Compound, Space group, Case, Functional, Remark, Result
Al4Co2Ir, Cmmm, -, r2SCAN meta-GGA, -, formation energy -0.61 eV per atom
BiSF, P3m1, "free-standing 2D crystal, thickness of 3 layers", rev-vdW-DF2, doubtful, electron affinity 6.77 eV
KAuCdS2, P2/c, "(010) surface, 10.7 Å film", HISS, -, calculated band gap 3.53 eV
Ga5Ni4Ru, P4/mmm, -, r2SCAN meta-GGA, -, volume 12.3 Å³ per atom
GaInSe2, P4/mmm, -, optB88-vdW, doubtful, energy of mixing from InSe and GaSe in the Fm-3m structure 10.05 meV/atom
LaCaSrBaTe4, P2/m, -, r2SCAN meta-GGA, -, transverse speed of sound in a polycrystal 2.113 km/s; elastic Debye temperature 210.5 K
scheelite WCaO4, -, "Bi-for-Ca substitution, 1/8 substitution", GGA-PBEsol, -, substitution energy 6.46 eV
VTa2C2, -, "(11-20) slab, ~9 Å thick, indexed on the ordered crystal's axes", HSE06 hybrid DFT, -, density of states within about 0.2 eV of the Fermi level 0.450 states/eV per atom
PdRuV6, Pm-3, "neutral Ru vacancy defect, simulation box of 32 atoms", r2SCAN meta-GGA, -, density of states within about 0.4 eV of the Fermi level 1.062 states/eV per atom
ZrTi2CrN4, R3m, -, GGA-PBEsol, -, lowest optical phonon at the zone centre (negative if imaginary) 144.2 cm⁻¹
AlGa3Ni3Pd, R3, "neutral Al vacancy defect, simulation box of 32 atoms", r²SCAN+rVV10, -, density of states within about 0.4 eV of the Fermi level 0.451 states/eV per atom
MgBi2O6, P42/mnm, "Pb substituting for Bi, 25% Pb", r2SCAN meta-GGA, doubtful, net spin moment of the cell 0.938 μB